Task: estimate the DFT-PBEsol result for Sn diffusion along the coincidence interface of Mo(001) with TiN(001) (matched at 8:9 surface cells, rotated by 45°, TiN strained by -0.7% and -0.7%) (remark: the same calculation in r2SCAN missed its lab check; an idealized interface).
Answer: substitutional tin energy relative to the most stable tin state there 0.00 eV, E(Sn_Mo + V_Mo pair) − E(most stable Sn state there) 0.55 eV and ΔE_int for Sn (interstitial or interstitialcy, relative to the most stable Sn state there) 2.07 eV